Q: What does PBEsol give for the band of the antisymmetric C-H stretch of CH3 bonded to N (the lower in wavenumber of 2 such; 2 modes per cell) at the reacting site before the step O-Hf(C5H5)(NMe2)(OH)* + H2O → O-Hf(C5H5)(OH)2* + HNMe2 (earlier: HfCp(NMe2)3 binds at O-H and loses NMe2 as HNMe2, then H2O replaces the grafted group's NMe2 with OH, releasing HNMe2) on SiO2(101) (α-cristobalite, 4.9 single silanols/nm²) (1.6 nm² cell) (remark: such values missed their lab check in r2SCAN+rVV10)?
A: The harmonic wavenumber (intensity-weighted mean) is 2918 cm-1.